GGA-PBEsol gives rhombohedral Au$_{2}$SnSb in R-3m, No. 166 a density of states within about 0.2 eV of the Fermi energy of 0.463 states/eV per atom, an average v$_{F}$ of 10.17 10⁵ m/s, a VRH shear modulus G of 16.69 GPa, a polycrystalline Young's modulus (Hill) of 47.18 GPa, a c$_{11}$ of 119.5 GPa and a c$_{12}$ of 69.50 GPa.
HSE06+D3(BJ) predicts that neutral Pb on the Ga site (site 1 of 2) in rhombohedral Ga$_{2}$PbBr$_{6}$ in R3, No. 146 (36-site supercell) has a calculated largest energy gap near the Fermi level of 1.542 eV, a calculated highest occupied to lowest unoccupied eigenvalue gap of 1.542 eV, a total spin magnetic moment of the cell of 1 Bohr magnetons and a maximum atom-resolved spin moment of 0.339 Bohr magnetons.
r2SCAN meta-GGA predicts that Mn substituting for Ge in HfGeO4 in I41/a (1 in 4) has a total spin magnetic moment of the cell of 3 Bohr magnetons and a maximum atom-resolved spin moment of 2.524 Bohr magnetons.
WC gives Ni3AuPb6 in C2/m a density of states within about 0.4 eV of the Fermi energy of 0.516 states/eV per atom.
GGA-PBEsol predicts that monoclinic Fe$_{7}$Ga$_{3}$ in C2/m, No. 12 has a net magnetization of 1.53 Bohr magnetons per atom.
DFT-LDA gives Zn at the Se position (site 2 of 2) in 3R-indium monoselenide (1 out of 14) (remark: doubtful: it includes the strain energy of another functional's geometry) a substitution energy E$_{sub}$ of 2.70 eV.
HSE03 gives the (100) surface of La3FeC3 in Cmcm (8.6 Å film) (remark: doubtful: it includes the strain energy of another functional's geometry) an E$_{surf}$ of 1.26 J/m^2.
r2SCAN meta-GGA predicts that the (010) surface of Pd2Au3Sn2 in C2/m (7.0 Å film) (remark: doubtful) has a density of states within about 0.2 eV of the Fermi energy of 0.386 states/eV per atom.